{"compound": "pristine AlN(10-10)", "system": "ordered monolayer of the thiol C10H5F17S (R-SH → RS* + H*, R = 1H,1H,2H,2H-perfluorodecyl, H* on a surface anion), 3.24 molecules/nm², 1 per cell", "method": "r2SCAN+rVV10 on rev-vdW-DF2 geometries", "remark": "this kind of calculation missed its lab check; such changes were mostly too negative", "change in work function on coating (the step in the vacuum level, with no band bending) [eV]": 0.68}